Computed values

LaGaBi2 (P6/mmm), (0001) surface by r2SCAN+rVV10 -> γ_surf 0.84 J/m²
RuRh2 (I4/mmm), (105) surface by r²SCAN -> work function φ 4.79 eV
cubic perovskite barium titanate by r²SCAN -> formation energy per atom -3.41 eV/atom; vs observed: BaTiO3 (P4mm): formation enthalpy = -1659.8 kJ/mol (298 K)
EuAl2Se4 (Cccm) by r²SCAN -> crystallographic density Dx 4.67 g/cm3, energy above the convex hull of competing phases -58 meV atom⁻¹, cohesive energy of the solid 4.22 eV/atom; vs observed: EuAl2Se4 (orthorhombic): density = 4.75 g/cm³ (X-ray density)